orthorhombic BeMg3SeTe3 [#25] / DFT (PBEsol) (remark: without LO-TO splitting) / top zone-centre optical mode 440 cm^-1
rhombohedral Na5NCl2 [#166] / DFT (PBEsol) (remark: without LO-TO splitting) / top zone-centre optical mode 400 cm^-1
rhombohedral GaCdAsS [#160] / HSE12 / computed smallest valence-to-conduction band gap at the same k-point 1.703 eV
monoclinic BiCdO2Cl [#11] / HSE06 hybrid DFT / computed E_gap 4.1 eV
hexagonal InPt5 [#189] / r²SCAN+SOC / N(E) within ~0.2 eV of EF 0.894 states/eV per atom
tetragonal Ga2AgAsTe2 [#119] / HSE06 hybrid DFT / cell parameter a 4.197 Å / unit cell dimension c 19.11 Å / volumetric mass density 5.698 g cm⁻³ / mean distance to the closest neighbouring atom 2.593 Å / mean separation ⟨d⟩ between silver and its 4 closest neighbors 2.777 Å
triclinic antimony tribromide (SbBr3) [#2], pressurized to 1 GPa / TPSSh / computed E_gap 2.7 eV
rhombohedral AlB3As4 [#160], pressurized to 5 GPa / r2SCAN meta-GGA / mean atomic volume 15 Å3/atom